| Crystal | Symmetry | System | Functional | Remark | Result | experiment |
|---|---|---|---|---|---|---|
| RbHgF3 | Pm-3m | +3% biaxial strain in the (001) plane, other dimensions held | CHGNet 0.3.0 (machine-learned potential) | - | energy relative to the unstrained structure 9.925 meV/atom; half-trace of the in-plane stress tensor (compression negative) 2.609 GPa | - |
| rock-salt lanthanum mononitride | Fm-3m | - | PET-MAD-S 1.6 (machine-learned potential) | - | polycrystalline longitudinal sound velocity 5.795 km/s; vt (polycrystal) 3.283 km/s; θD from the mean sound velocity 415.3 K | Debye temperature 300 K (B1, calorimetric, computed per mole of metal atoms only, low-temperature specific heat) |
| FeTaSb | F-43m | on the lattice of VFeSb | MACE-MPA-0+D3(BJ) (machine-learned potential) | without LO-TO splitting | highest-frequency Γ mode without LO–TO splitting 271 cm^-1 | - |
| FeCo | Cmmm | at 8 GPa | WC | - | electronic DOS in a window of about ±0.2 eV centered on the Fermi energy 0.959 states/eV per atom; mean Fermi speed 3.546 10⁵ m/s; DOS spin polarization near EF -52.80 %; maximum local spin moment 2.446 μ_B | Fe0.5Co0.5 (alloy) at ambient pressure: ordered moment 2.9 μB (for Fe, neutron diffraction) |
| MoKAsCl2 | P-6m2 | on the lattice of KTiAsCl2 | DFT-r2SCAN | - | magnetization M 0.28 μ_B/atom | - |
| 1T'-TaTe2 | C2/m | +0.8% biaxial strain in the (001) plane | PBE+D3(BJ) | - | electronic DOS in a window of about ±0.2 eV centered on the Fermi energy 0.379 states/eV per atom; energy relative to the unstrained structure 1.206 meV/atom; half-trace of the in-plane stress tensor (compression negative) 0.935 GPa | - |
| YAl3O6 | C2/m | +0.75% biaxial strain in the (001) plane | revPBE | - | calculated band gap Eg 4.37 eV | - |
| Al5GaAs6 | Pmm2 | -1% uniaxial strain along [010] | GFN1-xTB (tight binding) | - | energy relative to the unstrained structure 0.556 meV/atom; σ (uniaxial, tension positive) -0.814 GPa | - |